First-principles data

Within r²SCAN+rVV10, AlBN2 (Pmm2) (at 6 gigapascals) is found to have a maximum first-shell bond length around nitrogen of 1.550 angstrom and a volume change of -10.69 %.
Within DFT (PBEsol), hcp silver (P6_3/mmc) (remark: without LO-TO splitting) is found to have a highest optical phonon frequency at Γ of 174 cm⁻¹.
TaNb5N6 (C2/m) (+2% biaxial strain in the (001) plane) was studied in PET-MAD-S 1.6 (machine-learned potential), where its atomic volume equals 11.1 Å³/atom.
Within DFT (PBE), W3MoGe2Si6 (C2/m) (biaxial ε_∥ = -2%, (100) plane) is found to have a calculated band gap of 0.00 eV.
SrH4O3 (Pmc2_1) was studied in PBE+D3(BJ), where its lattice parameter a equals 3.675 angstrom, its cell parameter along the b axis equals 6.130 angstrom, its length of lattice vector c equals 6.629 angstrom, its density equals 3.106 g/cm^3, its mean NN distance equals 1.196 angstrom and its shortest H–neighbor distance in the first coordination shell equals 0.975 angstrom.
manganese phosphorus trisulfide (C2/m) (biaxial ε_∥ = +1%, (001) plane) was studied in rev-vdW-DF2, where its atomic volume equals 20.2 Å³/atom.
Within PET-MAD-S 1.6+D3(BJ) (machine-learned potential), Ta3NbO10 (Pm) (+4.5% shear strain between [100] and [010]) is found to have a ΔE vs. the undeformed cell of 4.946 meV atom⁻¹ and a shearing stress (τ) of 2.561 GPa.
In experiments on NiTe (P63/mmc), the formation enthalpy is -8.52 kcal/mol (NiAs type, 298 K). NiAs-type nickel(II) telluride (P6_3/mmc) was studied in DFT-LDA (remark: doubtful: it includes the strain energy of another functional's geometry), where its heat of formation equals -0.22 eV atom⁻¹.